Compound & Symmetry & System & Method & Remark & Result \\
\hline
(001) CaCu$_{2}$In surface & Pmma & - & DFT (r2SCAN) & on (001), C next to Ca, H to Ca and In & r2SCAN E$_{act}$ for CH$_{4}$_ads dissociation 1.52 eV; energy barrier for dissociating gaseous CH$_{4}$ on the surface (r²SCAN) 1.413 eV; r2SCAN saddle-point energy for CH$_{4}$ dissociation 1.41 eV \\
(011) SrZn$_{2}$ surface & Imma & - & DFT (r2SCAN) & on (011), C next to Sr, H to Sr and Zn & r2SCAN E$_{act}$ for CH$_{4}$_ads dissociation 1.35 eV; energy barrier for dissociating gaseous CH$_{4}$ on the surface (r²SCAN) 1.22 eV; CH$_{4}$ dissociated-state energy with the fragments next to each other (r2SCAN meta-GGA) 0.57 eV; r2SCAN saddle-point energy for CH$_{4}$ dissociation 1.22 eV \\
(131) TbNiGe$_{3}$ surface & Cmmm & - & DFT (r2SCAN) & on (131), next to Ni & r2SCAN E$_{act}$ for CH$_{4}$_ads dissociation 1.25 eV; energy barrier for dissociating gaseous CH$_{4}$ on the surface (r²SCAN) 1.034 eV; r2SCAN saddle-point energy for CH$_{4}$ dissociation 1.03 eV \\
(10-10) CoSc$_{6}$Te$_{2}$ surface & P-62m & - & DFT (r2SCAN) & on (10−10), next to Sc & r2SCAN E$_{act}$ for CH$_{4}$_ads dissociation 0.64 eV; energy barrier for dissociating gaseous CH$_{4}$ on the surface (r²SCAN) 0.513 eV; CH$_{4}$ dissociated-state energy with the fragments next to each other (r2SCAN meta-GGA) -1.51 eV; r2SCAN saddle-point energy for CH$_{4}$ dissociation 0.51 eV \\
InGa7As8 & F-43m & (110) surface & DFT (r2SCAN) & on the GaAs side of (110), C next to Ga, H to As and Ga & r2SCAN E$_{act}$ for CH$_{4}$_ads dissociation 1.90 eV; energy barrier for dissociating gaseous CH$_{4}$ on the surface (r²SCAN) 1.815 eV; r2SCAN saddle-point energy for CH$_{4}$ dissociation 1.81 eV \\
(20-1) IrLa$_{2}$Zn$_{3}$ surface & Cm & - & DFT (r2SCAN) & on the LaZn side of (20−1), C next to La, H to Ir and La & r2SCAN E$_{act}$ for CH$_{4}$_ads dissociation 0.86 eV; energy barrier for dissociating gaseous CH$_{4}$ on the surface (r²SCAN) 0.71 eV; CH$_{4}$ dissociated-state energy with the fragments next to each other (r2SCAN meta-GGA) -0.01 eV; r2SCAN saddle-point energy for CH$_{4}$ dissociation 0.71 eV \\
(100) As$_{3}$In$_{4}$P surface & P-43m & - & DFT (r2SCAN) & on (100), C next to In, H to In and P & r2SCAN E$_{act}$ for CH$_{4}$_ads dissociation 1.91 eV; energy barrier for dissociating gaseous CH$_{4}$ on the surface (r²SCAN) 1.786 eV; r2SCAN saddle-point energy for CH$_{4}$ dissociation 1.79 eV \\
(102) FeB-type CuY surface & Pnma & - & DFT (r2SCAN) & on (102), next to Y & r2SCAN E$_{act}$ for CH$_{4}$_ads dissociation 0.74 eV; energy barrier for dissociating gaseous CH$_{4}$ on the surface (r²SCAN) 0.539 eV; CH$_{4}$ dissociated-state energy with the fragments next to each other (r2SCAN meta-GGA) -1.20 eV; r2SCAN saddle-point energy for CH$_{4}$ dissociation 0.54 eV \\
chalcopyrite CdSnAs2 & I-42d & (110) surface & DFT (r2SCAN) & on (110), C next to Sn, H to As and Sn & r2SCAN E$_{act}$ for CH$_{4}$_ads dissociation 1.96 eV; energy barrier for dissociating gaseous CH$_{4}$ on the surface (r²SCAN) 1.868 eV; r2SCAN saddle-point energy for CH$_{4}$ dissociation 1.87 eV \\
(10-12) CuPSr surface & P6$_{3}$/mmc & - & DFT (r2SCAN) & on (10−12), C next to Sr, H to P and Sr & r2SCAN E$_{act}$ for CH$_{4}$_ads dissociation 1.31 eV; energy barrier for dissociating gaseous CH$_{4}$ on the surface (r²SCAN) 1.147 eV; r2SCAN saddle-point energy for CH$_{4}$ dissociation 1.15 eV \\
(510) O$_{2}$Sc$_{5}$ surface & C2/c & - & DFT (r2SCAN) & on (510), next to Sc & r2SCAN E$_{act}$ for CH$_{4}$_ads dissociation 0.66 eV; energy barrier for dissociating gaseous CH$_{4}$ on the surface (r²SCAN) 0.503 eV; CH$_{4}$ dissociated-state energy with the fragments next to each other (r2SCAN meta-GGA) -1.47 eV; r2SCAN saddle-point energy for CH$_{4}$ dissociation 0.50 eV \\
(01-12) C$_{5}$Hf$_{8}$ surface & R-3m & - & DFT (r2SCAN) & on the Hf2C side of (01−12), next to Hf & r2SCAN E$_{act}$ for CH$_{4}$_ads dissociation 0.65 eV; energy barrier for dissociating gaseous CH$_{4}$ on the surface (r²SCAN) 0.529 eV; CH$_{4}$ dissociated-state energy with the fragments next to each other (r2SCAN meta-GGA) -1.20 eV; r2SCAN saddle-point energy for CH$_{4}$ dissociation 0.53 eV \\
(210) AsNbTi surface & Pnma & - & DFT (r2SCAN) & on (210), next to Nb & r2SCAN E$_{act}$ for CH$_{4}$_ads dissociation 0.46 eV; energy barrier for dissociating gaseous CH$_{4}$ on the surface (r²SCAN) 0.30 eV; r2SCAN saddle-point energy for CH$_{4}$ dissociation 0.30 eV \\
(100) GePtSc$_{2}$ surface & P2$_{1}$/m & - & DFT (r2SCAN) & on (100), C next to Sc, H to Pt and Sc & r2SCAN E$_{act}$ for CH$_{4}$_ads dissociation 0.77 eV; energy barrier for dissociating gaseous CH$_{4}$ on the surface (r²SCAN) 0.58 eV; CH$_{4}$ dissociated-state energy with the fragments next to each other (r2SCAN meta-GGA) -0.32 eV; r2SCAN saddle-point energy for CH$_{4}$ dissociation 0.58 eV \\
(0001) μ-phase Ni$_{7}$Ta$_{6}$ surface & - & - & DFT (r2SCAN) & on the TaNi side of (0001), C next to Ta, H to Ni and Ta & r2SCAN E$_{act}$ for CH$_{4}$_ads dissociation 0.65 eV; energy barrier for dissociating gaseous CH$_{4}$ on the surface (r²SCAN) 0.324 eV; CH$_{4}$ dissociated-state energy with the fragments next to each other (r2SCAN meta-GGA) -0.59 eV; r2SCAN saddle-point energy for CH$_{4}$ dissociation 0.32 eV \\
(001) Cu$_{5}$Ga$_{7}$Sc surface & Imm2 & - & DFT (r2SCAN) & on the ScGa4 side of (001), C next to Sc, H to Ga and Sc & r2SCAN E$_{act}$ for CH$_{4}$_ads dissociation 1.34 eV; energy barrier for dissociating gaseous CH$_{4}$ on the surface (r²SCAN) 1.138 eV; CH$_{4}$ dissociated-state energy with the fragments next to each other (r2SCAN meta-GGA) 0.93 eV; r2SCAN saddle-point energy for CH$_{4}$ dissociation 1.14 eV \\